Relaxed structures from a DFT study of a Ga vacancy near the interface of pseudomorphic Al0.25Ga0.75N on GaN(0001)

They can include metastable forms and reference structures, such as a clean host or a free molecule. Learned potentials proposed many of the starting structures, and made any amorphous part.

A periodic cell (Al40Ga279N320, charge +1), relaxed in HSE06:
639
Lattice="12.7344 11.0283 0 -12.7344 11.0283 0 0 0 25.7721" pbc="T T T"
N -0.001 1.839 0.717
N -4.778 4.594 0.714
N -1.592 4.595 0.717
N 1.589 4.594 0.711
N 4.777 4.595 0.717
N -6.369 7.352 0.669
N -3.185 7.355 0.715
N -0.002 7.353 0.672
N 3.183 7.355 0.717
N 6.366 7.353 0.67
N -11.142 10.107 0.715
N -7.962 10.108 0.714
N -4.775 10.109 0.713
N -1.595 10.108 0.714
N 1.592 10.108 0.713
N 4.773 10.108 0.713
N 7.96 10.108 0.712
N 11.14 10.108 0.714
N -9.552 12.866 0.672
N -6.369 12.869 0.714
N -3.185 12.867 0.668
N -0.001 12.868 0.712
N 3.182 12.866 0.668
N 6.366 12.869 0.712
N 9.55 12.867 0.669
N -4.779 15.623 0.713
N -1.591 15.622 0.712
N 1.589 15.622 0.712
N 4.776 15.622 0.712
N -3.185 18.383 0.712
N -0.001 18.38 0.668
N 3.182 18.382 0.712
Ga -3.187 3.67 1.342
Ga 3.183 3.67 1.341
Ga -4.783 6.436 1.34
Ga -1.59 6.438 1.343
Ga 1.586 6.437 1.341
Ga 4.781 6.437 1.343
Ga -6.368 9.184 1.339
Ga -0.002 9.187 1.341
Ga 6.366 9.186 1.339
Ga -11.138 11.948 1.343
Ga -7.963 11.949 1.341
Ga 7.962 11.95 1.339
Ga 11.135 11.948 1.342
Ga -4.771 11.95 1.339
Ga -1.598 11.951 1.338
Ga 1.595 11.952 1.338
Ga 4.769 11.951 1.338
Ga -3.184 14.699 1.338
Ga 3.182 14.699 1.337
Ga -4.78 17.464 1.339
Ga -1.588 17.464 1.338
Ga 1.586 17.464 1.338
Ga 4.779 17.464 1.338
Ga -0.002 20.211 1.34
Ga -0.001 3.676 1.354
Ga -9.552 9.188 1.353
Ga -3.185 9.191 1.353
Ga 3.183 9.193 1.354
Ga 9.549 9.19 1.352
Ga -6.366 14.704 1.354
Ga -0.001 14.705 1.35
Ga 6.365 14.704 1.351
N -3.185 3.674 3.296
N -0.001 3.677 3.303
N 3.182 3.674 3.295
N -4.778 6.434 3.295
N -1.591 6.434 3.296
N 1.589 6.434 3.295
N 4.776 6.434 3.296
N -9.552 9.19 3.303
N -6.368 9.188 3.294
N -3.185 9.191 3.303
N -0.001 9.188 3.295
N 3.182 9.191 3.303
N 6.366 9.188 3.295
N 9.55 9.19 3.302
N -11.142 11.948 3.296
N -7.962 11.948 3.295
N -4.775 11.949 3.294
N -1.595 11.949 3.294
N 1.592 11.948 3.294
N 4.772 11.948 3.293
N 7.96 11.948 3.294
N 11.14 11.948 3.296
N -6.368 14.704 3.303
N -3.185 14.702 3.294
N -0.001 14.704 3.301
N 3.182 14.702 3.293
N 6.366 14.704 3.302
N -4.778 17.463 3.295
N -1.591 17.462 3.293
N 1.589 17.462 3.293
N 4.776 17.462 3.294
N -0.001 20.216 3.295
Ga -0.001 1.837 3.934
Ga -4.777 4.596 3.933
Ga -1.594 4.596 3.934
Ga 1.592 4.596 3.934
Ga 4.774 4.596 3.934
Ga -6.369 7.352 3.935
Ga -3.186 7.352 3.933
Ga -0.001 7.353 3.937
Ga 3.183 7.352 3.934
Ga 6.367 7.353 3.936
Ga -11.145 10.109 3.933
Ga -7.959 10.109 3.933
Ga -4.778 10.11 3.932
Ga -1.593 10.111 3.932
Ga 1.59 10.111 3.933
Ga 4.775 10.111 3.932
Ga 7.957 10.11 3.932
Ga 11.142 10.109 3.933
Ga -9.552 12.866 3.937
Ga -6.368 12.865 3.933
Ga -3.185 12.867 3.935
Ga -0.001 12.866 3.932
Ga 3.182 12.867 3.935
Ga 6.366 12.865 3.932
Ga 9.549 12.866 3.936
Ga -4.775 15.624 3.932
Ga -1.594 15.624 3.931
Ga 1.591 15.624 3.931
Ga 4.773 15.624 3.931
Ga -3.184 18.379 3.932
Ga -0.001 18.38 3.935
Ga 3.182 18.379 3.932
N -0.001 1.838 5.889
N -4.776 4.595 5.888
N -1.593 4.595 5.889
N 1.591 4.596 5.889
N 4.774 4.595 5.889
N -6.369 7.352 5.889
N -3.185 7.352 5.888
N -0.001 7.352 5.89
N 3.182 7.352 5.889
N 6.366 7.352 5.89
N -11.144 10.11 5.888
N -7.96 10.109 5.888
N -4.777 10.11 5.888
N -1.593 10.11 5.888
N 1.59 10.11 5.888
N 4.774 10.11 5.888
N 7.957 10.11 5.888
N 11.142 10.109 5.888
N -9.552 12.867 5.89
N -6.368 12.866 5.888
N -3.185 12.866 5.889
N -0.001 12.866 5.887
N 3.182 12.866 5.889
N 6.366 12.866 5.887
N 9.55 12.866 5.89
N -4.776 15.624 5.888
N -1.593 15.624 5.887
N 1.591 15.623 5.887
N 4.774 15.624 5.887
N -3.185 18.38 5.887
N -0.001 18.38 5.889
N 3.182 18.38 5.887
Ga -3.185 3.677 6.524
Ga -0.001 3.676 6.524
Ga 3.183 3.676 6.525
Ga -4.777 6.433 6.523
Ga -1.594 6.433 6.524
Ga 1.591 6.433 6.525
Ga 4.774 6.433 6.524
Ga -9.552 9.19 6.523
Ga -6.368 9.19 6.523
Ga -3.185 9.191 6.523
Ga -0.001 9.191 6.524
Ga 3.183 9.191 6.523
Ga 6.366 9.191 6.523
Ga 9.549 9.19 6.523
Ga -11.144 11.947 6.524
Ga -7.959 11.947 6.524
Ga -4.776 11.947 6.523
Ga -1.592 11.948 6.523
Ga 1.59 11.948 6.523
Ga 4.774 11.948 6.523
Ga 7.957 11.947 6.523
Ga 11.141 11.947 6.524
Ga -6.368 14.704 6.523
Ga -3.184 14.705 6.523
Ga -0.001 14.705 6.523
Ga 3.182 14.705 6.523
Ga 6.365 14.704 6.523
Ga -4.776 17.461 6.523
Ga -1.593 17.461 6.523
Ga 1.591 17.461 6.523
Ga 4.774 17.461 6.523
Ga -0.001 20.218 6.523
N -3.185 3.677 8.479
N -0.001 3.676 8.483
N 3.182 3.677 8.481
N -4.777 6.433 8.479
N -1.593 6.433 8.48
N 1.591 6.433 8.481
N 4.774 6.433 8.48
N -9.552 9.19 8.481
N -6.368 9.19 8.479
N -3.185 9.191 8.481
N -0.001 9.191 8.479
N 3.183 9.191 8.482
N 6.366 9.191 8.479
N 9.549 9.19 8.481
N -11.144 11.947 8.48
N -7.96 11.947 8.479
N -4.777 11.947 8.479
N -1.593 11.948 8.479
N 1.59 11.948 8.479
N 4.774 11.948 8.479
N 7.957 11.947 8.479
N 11.142 11.947 8.479
N -6.368 14.705 8.482
N -3.185 14.705 8.479
N -0.001 14.704 8.481
N 3.182 14.705 8.479
N 6.366 14.704 8.481
N -4.776 17.461 8.479
N -1.593 17.461 8.479
N 1.591 17.461 8.479
N 4.774 17.461 8.479
N -0.001 20.218 8.479
Ga -0.002 1.836 9.114
Ga -4.777 4.596 9.114
Ga -1.595 4.596 9.114
Ga 1.592 4.596 9.114
Ga 4.774 4.596 9.114
Ga -6.369 7.352 9.112
Ga -3.186 7.352 9.113
Ga -0.001 7.353 9.111
Ga 3.183 7.352 9.114
Ga 6.367 7.353 9.111
Ga -11.145 10.108 9.113
Ga -7.959 10.109 9.114
Ga -4.778 10.11 9.114
Ga -1.593 10.111 9.114
Ga 1.589 10.111 9.114
Ga 4.776 10.111 9.114
Ga 7.957 10.11 9.114
Ga 11.143 10.109 9.114
Ga -9.551 12.866 9.111
Ga -6.368 12.865 9.113
Ga -3.185 12.867 9.112
Ga -0.001 12.866 9.114
Ga 3.182 12.867 9.112
Ga 6.366 12.865 9.114
Ga 9.549 12.866 9.111
Ga -4.774 15.624 9.114
Ga -1.594 15.624 9.114
Ga 1.592 15.624 9.114
Ga 4.773 15.624 9.114
Ga -3.184 18.379 9.114
Ga -0.001 18.38 9.112
Ga 3.182 18.378 9.114
N -0.002 1.835 11.074
N -4.775 4.597 11.071
N -1.596 4.596 11.074
N 1.593 4.597 11.075
N 4.772 4.596 11.073
N -6.369 7.352 11.067
N -3.187 7.351 11.071
N -0.001 7.353 11.068
N 3.182 7.351 11.073
N 6.368 7.353 11.066
N -11.146 10.108 11.071
N -7.958 10.11 11.072
N -4.78 10.111 11.072
N -1.592 10.112 11.072
N 1.588 10.112 11.071
N 4.777 10.112 11.072
N 7.956 10.111 11.072
N 11.144 10.109 11.072
N -9.551 12.866 11.068
N -6.368 12.863 11.071
N -3.185 12.867 11.067
N -0.001 12.864 11.072
N 3.182 12.867 11.067
N 6.366 12.864 11.072
N 9.549 12.866 11.066
N -4.773 15.625 11.072
N -1.595 15.625 11.072
N 1.593 15.624 11.072
N 4.771 15.625 11.072
N -3.184 18.378 11.072
N -0.001 18.38 11.067
N 3.182 18.377 11.072
Ga -3.188 3.673 11.704
Ga -0.002 3.676 11.694
Ga 3.184 3.673 11.705
Ga -4.78 6.434 11.707
Ga -1.594 6.437 11.702
Ga 1.589 6.436 11.705
Ga 4.779 6.436 11.702
Ga -9.552 9.188 11.696
Ga -6.368 9.187 11.707
Ga -3.186 9.191 11.696
Ga -0.002 9.192 11.705
Ga 3.183 9.194 11.694
Ga 6.367 9.189 11.707
Ga 9.549 9.19 11.696
Ga -11.141 11.945 11.702
Ga -7.96 11.946 11.705
Ga -4.774 11.948 11.708
Ga -1.595 11.95 11.708
Ga 4.772 11.95 11.708
Ga 7.959 11.948 11.708
Ga 11.137 11.946 11.704
Ga 1.592 11.95 11.708
Ga -6.365 14.703 11.693
Ga -3.184 14.702 11.708
Ga -0.001 14.705 11.697
Ga 3.182 14.702 11.708
Ga 6.365 14.704 11.696
Ga -4.777 17.463 11.707
Ga -1.591 17.462 11.708
Ga 1.589 17.462 11.708
Ga 4.776 17.462 11.708
Ga -0.001 20.214 11.707
N -9.552 9.188 13.646
N -3.186 9.192 13.646
N 3.183 9.194 13.644
N 9.549 9.19 13.646
N -6.365 14.703 13.644
N -0.001 14.704 13.646
N 6.365 14.704 13.646
N -3.188 3.64 13.667
N 3.183 3.641 13.674
N -0.002 3.676 13.652
N -4.807 6.45 13.67
N -1.567 6.454 13.664
N 1.561 6.452 13.674
N 4.808 6.453 13.665
N -6.368 9.155 13.67
N -0.002 9.159 13.668
N 6.367 9.157 13.67
N -11.113 11.96 13.664
N -7.988 11.962 13.668
N -4.747 11.965 13.67
N -1.624 11.966 13.67
N 1.621 11.965 13.67
N 4.744 11.966 13.67
N 7.988 11.965 13.67
N 11.109 11.962 13.667
N -3.184 14.67 13.67
N 3.182 14.669 13.67
N -4.806 17.479 13.67
N -1.563 17.478 13.67
N 1.561 17.478 13.67
N 4.804 17.478 13.67
N -0.001 20.182 13.67
Ga -0.002 1.829 14.268
Ga -4.781 4.595 14.282
Ga -1.601 4.599 14.268
Ga 1.591 4.596 14.268
Ga 4.784 4.598 14.271
Al -6.37 7.351 14.27
Ga -3.189 7.357 14.282
Al -0.008 7.358 14.259
Ga 3.19 7.36 14.271
Al 6.37 7.355 14.268
Ga -11.142 10.103 14.282
Ga -7.961 10.105 14.282
Ga -4.776 10.109 14.284
Ga -1.597 10.112 14.283
Ga 1.592 10.111 14.283
Ga 4.775 10.111 14.283
Ga 7.96 10.109 14.284
Ga 11.139 10.105 14.282
Al -9.551 12.858 14.259
Ga -6.367 12.867 14.282
Al -3.185 12.867 14.27
Ga -0.001 12.869 14.284
Al 3.182 12.867 14.271
Ga 6.366 12.869 14.284
Al 9.548 12.866 14.269
Ga -4.775 15.623 14.283
Ga -1.59 15.622 14.284
Ga 1.589 15.622 14.285
Ga 4.774 15.622 14.284
Ga -3.183 18.381 14.284
Al -0.001 18.378 14.271
Ga 3.182 18.38 14.284
N 0.001 1.864 16.227
N -4.808 4.578 16.241
N -1.569 4.585 16.227
N 4.81 4.583 16.231
N -6.37 7.351 16.166
N -3.187 7.389 16.243
N -0.01 7.356 16.156
N 3.19 7.39 16.231
N 6.369 7.354 16.167
N -11.113 10.089 16.243
N -7.991 10.089 16.241
N -4.749 10.093 16.242
N -1.626 10.094 16.241
N 1.62 10.091 16.244
N 4.745 10.093 16.242
N 7.99 10.093 16.242
N 11.112 10.09 16.242
N -9.554 12.858 16.156
N -6.371 12.902 16.244
N -3.187 12.867 16.167
N -0.001 12.901 16.243
N 3.182 12.866 16.168
N 6.368 12.902 16.242
N 9.553 12.868 16.168
N -4.806 15.607 16.242
N -1.562 15.605 16.242
N 1.56 15.605 16.242
N 4.804 15.605 16.242
N -3.184 18.415 16.242
N -0.001 18.379 16.167
N 3.182 18.413 16.242
N 1.563 4.579 16.26
Ga -3.189 3.669 16.838
Al -0.01 3.671 16.774
Ga 3.189 3.664 16.792
Ga -4.787 6.437 16.842
Ga -1.591 6.441 16.835
Ga 1.584 6.446 16.792
Ga 4.786 6.441 16.833
Al -9.552 9.185 16.839
Ga -6.368 9.179 16.843
Al -3.188 9.193 16.839
Ga -0.006 9.188 16.839
Al 3.184 9.195 16.835
Ga 6.368 9.186 16.843
Al 9.55 9.189 16.839
Ga -11.136 11.944 16.835
Ga -7.965 11.945 16.838
Ga 11.134 11.947 16.838
Ga -4.769 11.952 16.844
Ga -1.601 11.955 16.843
Ga 1.598 11.954 16.844
Ga 4.768 11.954 16.843
Ga 7.965 11.952 16.844
Al -6.364 14.705 16.835
Ga -3.183 14.697 16.843
Al -0.001 14.704 16.841
Ga 3.182 14.696 16.845
Al 6.364 14.704 16.839
Ga -4.78 17.466 16.843
Ga -1.585 17.464 16.844
Ga 1.583 17.463 16.845
Ga 4.78 17.463 16.844
Ga -0.002 20.206 16.842
N 3.409 3.504 18.724
N -0.209 3.556 18.659
N 1.555 6.716 18.724
N -9.551 9.184 18.734
N -3.188 9.194 18.734
N 3.188 9.204 18.733
N 9.548 9.188 18.733
N -6.355 14.704 18.733
N 0 14.705 18.734
N 6.363 14.704 18.733
N -3.194 3.641 18.802
N -4.812 6.451 18.802
N -1.571 6.459 18.803
N 4.817 6.459 18.801
N -6.364 9.146 18.802
N -0.013 9.175 18.802
N 6.368 9.158 18.803
N -7.981 11.945 18.802
N -11.111 11.953 18.803
N -4.744 11.967 18.803
N -1.628 11.975 18.802
N 1.623 11.968 18.803
N 4.744 11.972 18.802
N 7.992 11.968 18.803
N 11.107 11.956 18.802
N -3.181 14.668 18.802
N 3.182 14.667 18.803
N -4.806 17.481 18.802
N -1.56 17.479 18.803
N 1.558 17.478 18.803
N 4.806 17.478 18.803
N -0.003 20.175 18.802
Ga 0.005 1.79 19.433
Ga -4.796 4.594 19.408
Ga -1.631 4.625 19.433
Ga 4.832 4.624 19.429
Al -6.372 7.348 19.407
Ga -3.204 7.37 19.41
Al -0.065 7.397 19.431
Ga 3.237 7.39 19.43
Al 6.381 7.362 19.407
Ga -11.138 10.083 19.41
Ga -7.961 10.084 19.409
Ga -4.774 10.108 19.408
Ga -1.614 10.124 19.409
Ga 1.596 10.114 19.409
Ga 4.778 10.119 19.409
Ga 7.968 10.108 19.408
Ga 11.132 10.091 19.408
Al -9.546 12.789 19.431
Ga -6.364 12.87 19.409
Al -3.186 12.871 19.407
Ga -0.001 12.877 19.408
Al 3.183 12.869 19.407
Ga 6.367 12.877 19.408
Al 9.549 12.866 19.407
Ga -4.768 15.623 19.409
Ga -1.583 15.619 19.408
Ga 1.584 15.618 19.408
Ga 4.777 15.618 19.408
Ga -3.181 18.387 19.408
Al -0.001 18.374 19.407
Ga 3.181 18.38 19.408
N -6.369 7.351 21.297
N -0.012 7.358 21.305
N 6.367 7.353 21.297
N -9.553 12.855 21.305
N -3.187 12.868 21.297
N 3.183 12.866 21.297
N 9.551 12.867 21.297
N -0.001 18.379 21.297
N -0.002 1.865 21.373
N -4.813 4.578 21.366
N -1.57 4.581 21.373
N 4.816 4.582 21.371
N -3.187 7.39 21.368
N 3.192 7.396 21.371
N -11.112 10.089 21.368
N -7.992 10.085 21.367
N -4.746 10.091 21.366
N -1.63 10.095 21.367
N 1.623 10.091 21.367
N 4.745 10.094 21.366
N 7.992 10.091 21.366
N 11.109 10.086 21.366
N -6.37 12.904 21.367
N -0.002 12.904 21.366
N 6.367 12.905 21.366
N -4.805 15.606 21.366
N -1.56 15.605 21.366
N 1.558 15.604 21.366
N 4.805 15.604 21.366
N -3.184 18.417 21.366
N 3.182 18.416 21.366
N 1.562 4.579 21.61
Al -0.056 3.645 21.994
Ga 3.232 3.64 21.984
Ga -3.202 3.663 21.978
Ga -4.788 6.438 21.975
Ga -1.595 6.443 21.99
Ga 4.791 6.444 21.989
Ga 1.584 6.495 21.984
Al -9.552 9.185 21.975
Ga -6.367 9.178 21.974
Al -3.188 9.193 21.975
Ga -0.006 9.199 21.979
Al 3.187 9.205 21.978
Ga 6.369 9.185 21.974
Al 9.548 9.187 21.974
Ga -11.137 11.94 21.99
Ga -7.956 11.939 21.979
Ga 11.122 11.939 21.978
Ga -4.767 11.951 21.973
Ga -1.602 11.957 21.974
Ga 1.598 11.956 21.972
Ga 4.767 11.956 21.973
Ga 7.963 11.951 21.973
Al -6.354 14.702 21.978
Ga -3.181 14.696 21.974
Al 0 14.705 21.973
Ga 3.181 14.696 21.972
Al 6.362 14.705 21.974
Ga -4.78 17.467 21.974
Ga -1.585 17.464 21.972
Ga 1.583 17.463 21.972
Ga 4.78 17.464 21.973
Ga -0.002 20.204 21.975
N -3.186 3.637 23.93
N 3.189 3.633 23.936
N -0.008 3.672 23.877
N -4.811 6.453 23.929
N -1.56 6.454 23.936
N 1.557 6.461 23.936
N 4.809 6.454 23.935
N -6.368 9.15 23.929
N -9.552 9.189 23.867
N -3.185 9.191 23.867
N -0.003 9.153 23.93
N 3.183 9.192 23.867
N 6.366 9.151 23.928
N 9.549 9.19 23.866
N -11.11 11.965 23.936
N -7.994 11.965 23.93
N -4.743 11.967 23.928
N -1.628 11.968 23.928
N 1.625 11.967 23.928
N 4.74 11.968 23.928
N 7.993 11.967 23.928
N 11.107 11.966 23.93
N -6.367 14.704 23.867
N -3.185 14.665 23.928
N -0.001 14.704 23.865
N 3.182 14.665 23.927
N 6.366 14.704 23.866
N -4.811 17.481 23.929
N -1.559 17.481 23.928
N 1.556 17.481 23.928
N 4.808 17.481 23.928
N -0.001 20.178 23.929
Ga -0.003 1.834 24.544
Ga -4.785 4.593 24.536
Ga -1.597 4.596 24.544
Ga 1.587 4.593 24.536
Ga 4.787 4.594 24.543
Al -6.37 7.351 24.543
Ga -3.19 7.361 24.538
Ga 3.188 7.364 24.543
Al 6.37 7.355 24.546
Ga -11.139 10.1 24.538
Ga -7.964 10.103 24.536
Ga -4.773 10.107 24.534
Ga -1.6 10.11 24.536
Ga 1.595 10.11 24.536
Ga 4.772 10.11 24.535
Ga 7.963 10.107 24.534
Ga 11.136 10.103 24.536
Ga -6.367 12.871 24.536
Al -3.185 12.867 24.543
Ga -0.001 12.873 24.533
Al 3.182 12.867 24.542
Ga 6.366 12.872 24.533
Al 9.548 12.865 24.545
Ga -4.778 15.622 24.535
Ga -1.587 15.621 24.533
Ga 1.586 15.62 24.532
Ga 4.777 15.62 24.533
Ga -3.183 18.385 24.534
Al -0.001 18.378 24.542
Ga 3.182 18.383 24.533
Al -0.006 7.358 24.551
Al -9.55 12.859 24.551
